complex between the products Rh(CH3CH2O)(CO)2 and CH3CHCH2 of the gas-phase Rh(CH2CHCH2)(CO)2 + CH3CH2OH protolysis, multiplicity = 1 | PBE0-D3(BJ)//ωB97X-D3(BJ) (remark: not checked against measurements) | enthalpy relative to the separated reactants at 298 K: 5.7 kJ/mol
amorphous-phase La2Si2O7, reaction La-O + H2S → La-SH + H-O of one molecule with one La-O bond, one scissile bond of 2.64 Å chosen for a low-energy transition state and product, 9 O around the attacked La, 3 La around the leaving O at 95° and 138° to the scissile bond | r2SCAN+rVV10 (remark: a learned potential made the glass; other bonds change too) | zero-point contribution to the precursor-state energy (referenced to the gas-phase molecule and pristine glass): 0.09 eV
amorphous indium-gallium oxide (1:5 In:Ga), O atom (bonded to 1 In and 2 Ga at 1.86 to 2.06 Å), melt-quench model no. 3, without defects | r2SCAN with semicore states (remark: such values missed their lab check; a learned potential made the glass) | NQCC C_Q for ¹⁷O: 4.72 MHz
bare w-ZnO(10-10), ordered monolayer of the alcohol C18H38O (R-OH → RO* + H*, R = octadecyl, H* on a surface anion), Γ = 4.47 molecules nm⁻², 3/cell | r2SCAN+rVV10 on rev-vdW-DF2 geometries (remark: this kind of calculation missed its lab check; such changes were mostly too negative; protons moved, so the layer isn't quite the equation's product) | work function change upon coating (vacuum level shift, no band bending): -0.93 eV
F-modified hydroxylated m-HfO2(-111) (2.3 terminal + 2.3 bridging OH/nm², 4.6 OH/nm² replaced by F), recoil ejection of HfF from the surface, HfF (bridging ligands included) kicked normal to and out of the surface, 5 Hf-O, 1 Hf-F and 1 F-Hf bonds to the surface, Hf lying 1.19 Å below the top atom, 1.31 nm² lateral cell, 0 K | PBEsol on r2SCAN geometries (remark: not checked against measurements) | neutral HfF removal energy at frozen geometry: 21.79 eV
amorphous indium-gallium oxide (3:1 In:Ga), O atom (neighbours Ga at 1.88 Å (which has 4 O), In at 2.17 Å (5 O), In at 2.19 Å (6 O), In at 2.29 Å (6 O)), melt-quench model no. 5, without defects | r2SCAN ΔSCF (remark: not checked against measurements; a learned potential made the glass) | O 1s core-level shift (CLS) from the mean O binding energy in the pristine film: 0.59 eV
SiHCl3* → SiCl3* + H* on NbSi2(10-12), Si-terminated, 3.9 CH3O nm⁻² precoverage, slab area 1.53 × 10⁻¹⁴ cm² per cell | r2SCAN+rVV10//rev-vdW-DF2 (remark: the same calculation in rev-vdW-DF2 missed its lab check on clean surfaces' barriers; the saddle is mainly another motion than the bond's breaking) | apparent activation barrier, referenced to the gas-phase reactant: -0.23 eV
reactant complex (RC) of the protolysis Ti(CH3O)2F2(g) + CH3OH(g) → Ti(CH3O)3F(g) + HF(g), multiplicity = 1 | ωB97M-V//ωB97X-D3(BJ) (remark: not checked against measurements) | enthalpy relative to the separated reactants at 298 K: -46.9 kJ/mol
product complex of the gas-phase silylation Ni(CH2CHCH2)Cp + SiHCl3 → Ni(SiCl3)Cp + CH3CHCH2, multiplicity = 1 | PW6B95-D3(BJ)//ωB97X-D3(BJ) (remark: not checked against measurements) | enthalpy relative to the separated reactants at 298 K: -94.9 kJ/mol
C in Fd-3m, Tc on C's site, charge 0, spin 1/2, about D2d symmetry, nucleus: C with 4 C at 1.52 to 1.54 Å, 5.06 Å from the atom with the most spin, mean of 4 alike | DD-PBE0 on HSE06 geometries | isotropic ¹³C hyperfine coupling constant: 2.03 MHz | dipolar part of the ¹³C hyperfine interaction, (A∥ − A_iso)/2: 0.23 MHz | Voronoi spin population of the atom: 0.001 electrons
beta-Si3N4 in P63/m, Al on Si's site next to a vacancy of N, on the N site with 3 Si neighbours at a mean 1.73 Å, net spin 0 μB at charge 0 and 1 μB at charge -1 | DD-r2SCAN (remark: such values missed their lab check) | Eem for electron capture at q = 0 (vertical, if radiative): 1.65 eV | vertical electron photoionization energy of the defect in charge state -1: 3.95 eV | vertical emission energy for radiative hole capture at charge state -1: 3.00 eV | E_abs for hole photoemission to the valence band from q = 0 (vertical): 5.30 eV
La substituting for Si near the interface between Si4O5N2 and Si(001), site in the amorphous Si4O5N2 film, 1.5 Å off interface 2, bonds to 1 nitrogen and 3 oxygen | HISS (remark: one site in one model; the same calculation in HSE06 missed its lab check) | thermodynamic transition level ε(0/-1) relative to the Si valence band maximum: 0.76 eV
one Cs atom on free-standing monolayer 1T-HfS2 with two S vacancies, one in each face and as close as they can be | RPBE on r2SCAN+rVV10 geometries (remark: the same calculation in r2SCAN+rVV10 missed its lab check) | E_ads at the most favorable site, referenced to the isolated atom, positive for binding: 2.28 eV | transition-state energy relative to the isolated atom, for passage through the sheet: 1.67 eV | energy at the most stable site relative to an adatom on the pristine sheet: 0.19 eV | energy difference between the penetration transition state and an adatom on the pristine sheet, positive if the transition state is higher: 4.14 eV
AlF3 (aluminum fluoride), struck F lattice atom, α-AlF3, 2-fold coordinated by Al, 176-atom supercell at 0 K, recoil along [0.7 0.3 -1 0.95], 28° from the nearest bond direction, impact parameter 0.8 Å to the F atom 5.0 Å ahead, single trajectory at 42.8 eV recoil energy | r2SCAN molecular dynamics | number of aluminum vacancies remaining: 0.00 | number of fluorine vacancies remaining: 1 | number of displaced atoms remaining (interstitial, off-site or antisite): 2 | number of same-species replacements: 0.00 | final distance of the primary recoil atom from its original lattice site: 4.0 Å
wurtzite Al0.67Sc0.33N(0001) film sandwiched between two Pt(111) electrodes under short-circuit boundary conditions, 8 cation planes thick, ordered alloy with zigzag chains of the rarer cation, fcc Pt strained to fit the film, abrupt single-domain model, with Al in place of the metal of the electrode's first plane at its top interface, polarized toward the top interface, planes counted from the interface that the polarization points away from | r2SCAN+rVV10 (remark: not checked against measurements; an electrode reconstructed) | cation ⟨q_Bader⟩ in cation layer 7: 2.23 e | cation ⟨q_Bader⟩ in cation layer 8: 2.07 e
Nb(110) + 3.3 F/nm² (adsorbed on the bare surface), periodic surface cell, 0.92 nm² in area | r2SCAN+rVV10 (remark: from a provisional projection) | initial mean ICOHP of intact Nb–Nb backbonds, surface Nb later bonded to 1 added F: -2.13 eV | ⟨ICOHP⟩ of intact Nb–Nb backbonds, after modification, surface Nb with 1 added F: -2.01 eV
SiMe3Cl adsorbed on bare TiC(100), coverage 0.82 per nm², reacted: split into SiC3H9 (on C) and Cl (on Ti), 1 Si-Cl bond opened | r2SCAN+rVV10 (remark: this method missed its lab check; other products may be lower) | reactive adsorption energy from the gas (negative if exothermic): -1.29 eV
ZrO2 (polar orthorhombic Pca2₁) doped with Lu on 6.25% of the cation sublattice and charge-balanced by vacancies on 1.56% of O sites, on a (001) polar-phase template at -2% epitaxial strain, in its own energetically favored orientation, one Zr30Lu2O63 quasirandom configuration | r2SCAN+rVV10 | Bader charge of Lu (average): 2.20 e | Bader charge of Zr (average): 2.69 e | Bader charge of O (average): -1.35 e
α-quartz SiO2, complex formed by sulfur replacing oxygen and an oxygen self-interstitial, charge +1, spin 1/2, about C1 symmetry, nucleus: O with 2 Si at 1.62 Å, 3.07 Å from the atom with the most spin | r2SCAN on HSE06 geometries (remark: in a test radical the isotropic part was over 25% off the all-electron value) | ¹⁷O A_iso: -15.1 MHz | A_dip(¹⁷O) (A∥ = A_iso + 2A_dip): -3.71 MHz
perovskite-type CaTiO3 in which sodium replaces 4 of the calcium atoms and niobium replaces 4 of the titanium atoms in 8 formula units, one SQS supercell relaxed to zero stress, P1 symmetry | DD-PBE0 on r2SCAN+rVV10 geometries (remark: not checked against measurements) | calculated band gap Eg: 3.79 eV
interstitial hydrogen in amorphous indium tin oxide (In:Sn = 5:1), -1 charge state, H–In bond lengths 1.82 Å and 2.08 Å, shortest H···O distance 2.34 Å | r²SCAN (remark: a learned potential made the glass; this method's wavenumbers just missed their lab check) | maximum harmonic vibrational wavenumber of H: 1496 cm⁻¹ | Bader charge on H: -0.43 e
an As vacancy near the interface of Al2O3 on As-terminated In0.5Ga0.5As(001), 3.8 Å into the In0.5Ga0.5As from interface 1, the upper As-terminated (001) face of In0.5Ga0.5As against Al2O3, at a site bonded to 2 Ga + 2 In, Fermi level at the VBM of In0.5Ga0.5As, against grey As | HISS (remark: one site in one model; includes a wider rearrangement of the stack; not checked against measurements) | ΔHf (q = +1): 2.27 eV | ΔHf (q = 0): 3.08 eV
a Si vacancy near the interface of HfO2 on Si(001), 8.5 Å into the Si from interface 2, the lower (001) face of Si against HfO2, at a site bonded to 4 Si | HSE (remark: one site in one model; this method missed its lab check) | isotropic part of the 29Si hyperfine tensor at the atom with the largest spin, charge state -1: -342.4 MHz
YAG (Y3Al5O12), vanadium replacing aluminum, Wyckoff 16a site with 6 O neighbours, mean distance 1.92 Å, under the most favourable growth conditions, Δμ_V = -1.22 eV and Δμ_Al = -2.93 eV relative to the elemental phases | r2SCAN with HSE06 band edges (remark: not checked against measurements) | defect formation energy of the +2 charge state for EF at the valence band edge: -5.04 eV | defect formation energy of the +1 charge state for EF at the valence band edge: -3.15 eV | defect formation energy of the 0 charge state for EF at the valence band edge: 0.04 eV | defect formation energy of the -1 charge state for EF at the valence band edge: 5.06 eV | defect formation energy of the -2 charge state for EF at the valence band edge: 11.64 eV | formation energy for EF in the middle of the band gap: -0.03 eV